scalar-relativistic r2SCAN gives an isolated neutral Ar–Cr atom pair (lowest electronic state found, head-on collision, by centre-of-mass energy) (remark: not checked against measurements) a minimum internuclear distance at a collision energy of 1000 eV of 0.4779 Å and a minimum internuclear distance at a collision energy of 3000 eV of 0.3177 Å.

RPBE//rev-vdW-DF2 predicts that the bond scission of adsorbed AlH3F that gives AlH2F* and H* on ruthenium (0001) (remark: this method puts whole depositions too far uphill) has a ΔE of reaction with adsorbates at infinite separation of 0.02 eV.

r2SCAN+rVV10 gives a freestanding (011)-oriented ZrO2 thin film 8 cation layers thick, cut from the ferroelectric orthorhombic Pca2_1 phase (polar axis c, with 2 × (F⁻ added on the positive face and O replaced by F on the negative face) per 38 Å² cell) (remark: not checked against measurements; it may have no barrier to the lower form; only metastable) an interlayer separation Δz between cation planes 1 and 2 (plane 1 at the positive polar surface) of 1.546 Å, an interlayer separation Δz between cation planes 2 and 3 (plane 1 at the positive polar surface) of 1.840 Å, an interlayer separation Δz between cation planes 3 and 4 (plane 1 at the positive polar surface) of 1.707 Å, an interlayer separation Δz between cation planes 4 and 5 (plane 1 at the positive polar surface) of 1.728 Å, an interlayer separation Δz between cation planes 5 and 6 (plane 1 at the positive polar surface) of 1.731 Å and an interlayer separation Δz between cation planes 6 and 7 (plane 1 at the positive polar surface) of 1.814 Å.

ωB97X-D3(BJ) gives the gas-phase oxidative addition Ru(C2H5)Cp(CO) + NH3 → RuH(C2H5)(NH2)Cp(CO) a Hirshfeld charge of Ru in the first reactant of 0.29 e, a N–H interatomic distance for the bond undergoing reaction in the second reactant of 1.01 Å, a Mayer bond order of the second reactant's reacting nitrogen–hydrogen bond of 1.00 and a Hirshfeld partial charge on the N atom of the second reactant of -0.33 e.

PBE0-D3(BJ) on r2SCAN+rVV10 geometries predicts that one Ar atom in amorphous TiO2 (remark: not checked against measurements; a learned potential made the glass; in some cells the gas only turns or shifts at the saddle, or the barrier is only a lower bound for its path, or a lower path may be missing, or what the saddle joins is unconfirmed, or the top is approximate, as no saddle converged) has a 5-cell median of the bottleneck energy on the easiest permeation path through the glass, relative to the permeant in vacuum of 4.08 eV and an energy barrier for diffusion along the easiest path through the glass (highest point minus lowest-energy site, median of 5 supercells) of 3.35 eV.

r2SCAN+rVV10 predicts that the reaction Mg(C5H5)2(g) → MgC5H5* + C5H5* (dissociative adsorption; MgC5H5 goes to the Ga atom and C5H5 to the N atom) at two top atoms that surface each other across a trough (bare Ga and bare N) on GaN(11-20) surface without adsorbates (1.14 nm² cell) (remark: not checked against measurements) has an adsorption energy before reaction, E(adsorbed) − E(separated) of -1.88 eV.

HSE06 on r2SCAN geometries gives heavily indium-doped β-Ga2O3 (C2/m) with dopants occupying 8.33% of the gallium sites (3.2×10²¹ atoms/cm³) (periodic array of neutral dopants, site beside 6 O, at the undoped r2SCAN lattice, no spin-orbit coupling) (remark: not checked against measurements) an impurity scattering potential for electrons (rms matrix element times cell volume) at q = 0.87 Å⁻¹ and 1.74 eV from the conduction band edge of 19 eV Å³.

HSE06 ΔSCF on r2SCAN+rVV10 geometries gives an N atom (in C6H17N2OZr; bonded to 2 C and Zr; one of 2 alike) of the adsorbed product of the step O-Zr(NEtMe)3* + H2O → O-Zr(NEtMe)2(OH)* + HNEtMe (earlier: Zr(NEtMe)4 binds at O-H and loses NEtMe as HNEtMe) on OH-terminated α-cristobalite SiO2(101) bearing 4.9 single Si–OH groups per square nanometer (coverage 0.61 per nm²) (remark: not checked against measurements; the product may have lower forms) a ΔE_B(N 1s) relative to N bound to 2 C and Zr in TEMAZr vapor of 0.08 eV.